Q: What does r²SCAN give for Co5Rh in P-62m?
A: The N(E) within ~0.2 eV of EF is 0.750 states/eV per atom, the spin polarization around the Fermi energy is -70.67 %, the VRH shear modulus G is 88.61 GPa, the polycrystalline Young's modulus (Hill) is 235.9 GPa, the elastic constant C11 is 345.9 GPa and the elastic constant C12 is 207.5 GPa.

Task: estimate the GGA-PBEsol result for MnPd5Sb in P4/mmm.
Answer: calculated density 10.39 g/cm^3, average nearest-neighbor distance 2.661 Å, lattice constant a 3.952 Å, c-axis length 7.250 Å and average first-shell bond length around the Pd site 2.740 Å